Simulation summary

monoclinic ordered MgGeSb$_{0.5}$As$_{1.5}$ (No. 5) by mBEEF (remark: doubtful: it includes the strain energy of another functional's geometry) -> ΔH$_{mix}$ relative to MgGeAs$_2$ (I$\bar{4}$2d) and MgGeSb$_2$ (I$\bar{4}$2d) 13.27 meV atom⁻¹